DFT results

BiSbSe₃, 2D sheet by WC (remark: doubtful: it includes the strain energy of another functional's geometry) => enthalpy of formation -0.3 eV per atom